MFM capacitor at V = 0 (film: Pca21 Hf0.5Zr0.5O2 (001), both electrodes: Mo (110)), 8 cation planes thick, ordered alloy, bcc Mo strained to fit the film, abrupt single-domain model, polarization counted from cubic fluorite, with 1 O added for each outermost cation at its top interface, polarized toward the top interface by RPBE on r²SCAN+rVV10 geometries (remark: not checked against measurements; includes any change in the interface's reconstruction) → energy change from the stoichiometric interface (relative to O2 at 0 K, uncorrected) -3.38 eV per O added
ferroelectric Pca2_1 Hf0.5Zr0.5O2(001) film sandwiched between Ti-terminated TiN(111) electrodes under short-circuit conditions, cation-ordered alloy, 8 cation planes thick, rocksalt TiN coherently strained to the film, sharp interfaces, no domain walls, P with respect to cubic fluorite, oxygen excess of 1/6 per outermost cation at the upper interface, P toward that interface by spin-polarized r²SCAN+rVV10 on geometries relaxed without spin (remark: not checked against measurements; the reference film became distorted at an interface; includes any change in the interface's reconstruction) → energy change from the stoichiometric interface (relative to O2 at 0 K, uncorrected) -5.52 eV per O added